Calculated properties

Q: What does hybrid DFT (HSE06) give for an O vacancy near the o-HfO2(100)/a-SiO2 interface (offset 0.3 Å from interface no. 1 toward the interior of the orthorhombic HfO2) (remark: one site in one model; a metastable level; includes a wider rearrangement of the stack; this method missed its lab check)?
A: The Fermi energy, from the orthorhombic HfO2 VBM, at which charge states +2 and +1 are equally stable is 4.68 eV and the Fermi energy, from the orthorhombic HfO2 VBM, at which charge states +1 and 0 are equally stable is 2.86 eV.